DFT results

formula & symmetry & case & theory & remark & result \\
\hline
Ba3NiO4 & R-3 & - & r2SCAN+U & - & bulk modulus B 77 GPa \\
Se2 Ta1 & P$\bar{6}$2c & - & r2SCAN+rVV10 & the magnetic order is undecided & maximum local magnetic moment 0.38 μB; μ_0M_s 0.12 T; magnitude of the spin polarization at the Fermi level 36 %; energy of the lowest non-ferromagnetic order relative to the ferromagnetic state 1 meV per magnetic atom \\
(001)-oriented N4 O4 Ti6 Tl1 surface & P2$_1$/m & - & RPBE & - & energy of adsorption of CO (GGA-RPBE) -0.04 eV \\
Co1 Si1 Zr1 & Pnma & - & r2SCAN & - & E$_{form}$ -0.81 eV per atom \\
Ge1 O2 & P2/m & - & r2SCAN & - & magnetic moment per atom 0.00 μB/atom \\
Cd5 S4 Se8 Zn7 & P1 & - & r2SCAN & - & bulk modulus B 62 GPa \\
Be4 O7 Sn1 Sr1 & P6$_3$mc & - & r2SCAN+rVV10 & - & E$_{form}$ -2.88 eV per atom \\
(111)-oriented double perovskite Cs$_2$NaScBr$_6$ surface & - & - & r2SCAN+rVV10 & - & valence band maximum below the vacuum level 5.51 eV \\
(0001)-oriented Zr$_2$GaC MAX phase surface & - & - & r2SCAN & - & surface energy per unit area 2.02 J/m2 \\
NdPtSb & F-43m & elements: metals & r2SCAN & another defect is cheaper & minimum site-exchange energy of two unlike atoms 5.71 eV \\
Mn1 Ni1 Si1 & F$\bar{4}$3m & - & r2SCAN & - & volume per atom 13.5 Å^3/atom \\
Pd3AuS4 & Pmmm & - & r2SCAN & - & bulk modulus B 103 GPa \\
As1 Ca2 I1 & R$\bar{3}$m & - & r2SCAN & - & magnetic moment per atom 0.00 μB/atom \\
wurtzite GaAs & P6$_3$mc & substitutional Zn impurity at the Ga site & the study of a defect (r2SCAN, against HSE06's band edges) & - & E$_{form}$ (mid-gap Fermi level, growth conditions favoring the defect) -0.24 eV \\
Ga4 S1 Se3 & P6$_3$mc & - & HSE06 & - & theoretical minimum direct band gap 1.99 eV; theoretical E$_g$^SOC 1.95 eV \\
Al7 In1 Lu8 O24 & P$\bar{1}$ & - & r2SCAN & - & density ρ 8.44 g cm⁻³; signed distance to the hull of all other phases (positive above) 39 meV/atom; cohesive energy 6.74 eV per atom \\
Ca2 Mo2 O12 Rb1 Re1 & C2/c & - & r2SCAN & - & bulk modulus B 53 GPa \\
Al1 B4 Ta1 & P6/mmm & - & r2SCAN & - & density ρ 7.87 g cm⁻³; signed distance to the hull of all other phases (positive above) 48 meV/atom; total density of states (TDOS) at E$_F$ 0.12 per eV per atom \\
Ca1 O2 Sc1 & R$\bar{3}$m & - & r2SCAN & - & density ρ 4.01 g cm⁻³; signed distance to the hull of all other phases (positive above) 90 meV/atom; cohesive energy 6.09 eV per atom; total density of states (TDOS) at E$_F$ 0.32 per eV per atom \\
HoNiGe3 & Cmmm & (131) surface, no spin & r2SCAN & - & work function 4.11 eV \\
Al1 Cd2 Ni2 Rh3 Zn3 & I4mm & - & r2SCAN & - & volume per atom 13.9 Å^3/atom \\
C1 Si1 Y3 & Cmcm & He at an interstitial site & r2SCAN & in a cell of 20 atoms & binding energy for single-He insertion -1.20 eV; ΔV on adding one He atom 1.1 Å³ \\
Ga3 S3 Si4 & P3m1 & - & r2SCAN+rVV10 & - & density ρ 3.27 g cm⁻³; signed distance to the hull of all other phases (positive above) 29 meV/atom; cohesive energy 4.19 eV per atom \\
Pt2Ge & P63/mmc & (11-23) surface & r2SCAN & - & surface energy per unit area 1.26 J/m2 \\